Calculated properties

crystal  space group  functional  remark  result
half-Heusler ThNiSn  -  r2SCAN meta-GGA  signs depend on the cell's orientation  piezoelectric strain coefficient (d14) 18.2 pC/N
CuPt-ordered Ga0.5Al0.5As  R3m  r2SCAN meta-GGA  signs depend on the cell's orientation  piezoelectric strain coefficient (d15) 1.8 pC/N; piezoelectric strain coefficient (d22) 1.0 pC/N; piezoelectric strain coefficient (d31) 0.7 pC/N; piezoelectric strain coefficient (d33) -1.3 pC/N